MgCdZn2O4 [#8]; DFT-PBE; formation energy: -1.59 eV atom⁻¹
HfTaTe4 [#164], neutral Hf vacancy (V_Hf), simulation box of 24 atoms; r2SCAN+D3(BJ); D(E) averaged from about 0.4 eV below to about 0.4 eV above EF: 0.585 states/eV per atom
orthorhombic NiGe(100) slab [#62], t_film = 8.1 Å; DFT-PBE; work function φ: 4.59 eV
HfZrTiN3 [P3m1], Pb substituting for Hf, 1 in 4; DFT-r2SCAN; D(E) averaged from about 0.4 eV below to about 0.4 eV above EF: 0.309 states/eV per atom
Hf2PSeSCl, ultrathin sheet; r2SCAN+rVV10 (remark: doubtful); ionization potential: 5.52 eV
CdI2-type PtSe2, ultrathin sheet, layer count 2; r2SCAN+SOC; ionization potential: 5.02 eV
W2MoSi6(001) slab [#71], t_film = 9.7 Å; DFT-PBE; avg. NN distance rNN: 2.572 Å; distance between the top and bottom atomic planes of the slab: 7.976 Å; separation of the closest pair of atoms: 2.533 Å
TaNbCN(010) slab [#25], t_film = 11.0 Å; DFT-PBEsol; avg. NN distance rNN: 2.141 Å; distance between the top and bottom atomic planes of the slab: 9.096 Å; separation of the closest pair of atoms: 2.056 Å